tetragonal Zr₄RhZn₃ (P4/mmm)
functional: DFT (r2SCAN)
rigidity modulus: 38.6 GPa
modulus of elasticity: 105 GPa
Poisson's ratio ν: 0.36
density: 7.59 g cm⁻³
hydrostatic bulk modulus: 126 GPa
universal anisotropy factor AU: 0.70

orthorhombic Ca₂BN₂Cl (Pnma)
functional: DFT (r2SCAN)
rigidity modulus: 27.7 GPa
modulus of elasticity: 73.0 GPa
Poisson's ratio ν: 0.32
density: 2.52 g cm⁻³
hydrostatic bulk modulus: 66.0 GPa
universal anisotropy factor AU: 0.12
observed: Ca2BN2Cl (orthorhombic): density 2.5 g/cm³ (from X-ray cell)

trigonal La₆CoGe₂S₁₄ (P3)
functional: DFT (r2SCAN)
rigidity modulus: 31.7 GPa
modulus of elasticity: 81.4 GPa
Poisson's ratio ν: 0.29
density: 4.55 g cm⁻³
hydrostatic bulk modulus: 63.4 GPa
universal anisotropy factor AU: 0.14
observed: La6CoGe2S14 (hexagonal, P63): density 4.607 g/cm³ (calculated from X-ray cell)

orthorhombic MgSe₂ (Pnnm)
functional: DFT (r2SCAN)
rigidity modulus: 27.6 GPa
modulus of elasticity: 70.7 GPa
Poisson's ratio ν: 0.28
density: 4.34 g cm⁻³
hydrostatic bulk modulus: 52.7 GPa
universal anisotropy factor AU: 0.77

monoclinic BiS (Cm)
functional: r²SCAN+rVV10
rigidity modulus: 18.5 GPa
modulus of elasticity: 46.8 GPa
Poisson's ratio ν: 0.26
density: 7.30 g cm⁻³
hydrostatic bulk modulus: 26.0 GPa
universal anisotropy factor AU: 2.3
observed: BiS (phase not stated): density 7.7 g/cm³

tetragonal Hf₂CoRh (P4/mmm)
functional: DFT (r2SCAN)
rigidity modulus: 63.9 GPa
modulus of elasticity: 171 GPa
Poisson's ratio ν: 0.33
density: 13 g cm⁻³
hydrostatic bulk modulus: 171 GPa
universal anisotropy factor AU: 0.33

orthorhombic KHC₄O₄F₂ (Pbcm)
functional: r²SCAN+rVV10
rigidity modulus: 8.5 GPa
modulus of elasticity: 22.9 GPa
Poisson's ratio ν: 0.34
density: 2.26 g cm⁻³
hydrostatic bulk modulus: 24.3 GPa
universal anisotropy factor AU: 2.8

KCoAsO4 (R-3)
functional: r²SCAN+U
rigidity modulus: 28.9 GPa
modulus of elasticity: 75.7 GPa
Poisson's ratio ν: 0.31
density: 3.73 g cm⁻³
hydrostatic bulk modulus: 66.7 GPa
universal anisotropy factor AU: 0.85

trigonal Te (P3₁21)
functional: r²SCAN+rVV10
rigidity modulus: 15.8 GPa
modulus of elasticity: 39.1 GPa
Poisson's ratio ν: 0.24
density: 6.19 g cm⁻³
hydrostatic bulk modulus: 21.3 GPa
universal anisotropy factor AU: 5.1
observed: shear modulus 16 GPa (trigonal), Young's modulus 41 GPa, Poisson's ratio 0.33 (hexagonal), density 6.24 g/cm³ (hexagonal-rhombohedral, 293 K), bulk modulus 24 GPa

tetragonal MgCuSi (P4/nmm)
functional: DFT (r2SCAN)
rigidity modulus: 47.3 GPa
modulus of elasticity: 121 GPa
Poisson's ratio ν: 0.28
density: 4.10 g cm⁻³
hydrostatic bulk modulus: 90.6 GPa
universal anisotropy factor AU: 0.10

Ca2SnS4 (Pbam)
functional: DFT (r2SCAN)
rigidity modulus: 32.6 GPa
modulus of elasticity: 82.9 GPa
Poisson's ratio ν: 0.27
density: 3.39 g cm⁻³
hydrostatic bulk modulus: 60.6 GPa
universal anisotropy factor AU: 0.27
observed: Ca2SnS4 (orthorhombic, Pnma): density 2.9256 g/cm³ (calculated from X-ray cell)

cubic CaMo₂O₄ (Fd-3m)
functional: r²SCAN+U
rigidity modulus: 25.2 GPa
modulus of elasticity: 71.5 GPa
Poisson's ratio ν: 0.42
density: 5.15 g cm⁻³
hydrostatic bulk modulus: 148 GPa
universal anisotropy factor AU: 2.1